compound	space group	case	theory	result
hexagonal boron nitride	-	vacancy–Mg complex (VB–MgB), at the measured lattice, charge -2, atom: B with 4 N at 1.54 to 1.63 Å, 1.6 Å from the defect	DFT-r2SCAN	ground-state Bader charge of B 2.24 e; Δq_Bader(B) relative to the pristine bulk 0.02 e
4H-SiC	P63mc	B on C's site next to S on C's site, 4H polytype, charge +1, on the C site with 4 Si at 1.89 Å and the C site with 4 Si at 1.88 to 1.90 Å, atom: B with 4 Si at 1.87 to 1.92 Å, part of the defect	DFT-r2SCAN	ground-state Bader charge of B -2.61 e
Ru2Al3	I4/mmm	interstitial B, most stable site, B next to 2 Al and 4 Ru	DFT-r2SCAN	Bader charge on B -0.99 e; V_Bader(B) 9.6 Å^3